With r²SCAN+rVV10, we obtain for a (111)-oriented orthorhombic AlSbO₄ surface (space group Pnc2) (remark: may be polar) a γ_surf of 2.00 J/m2.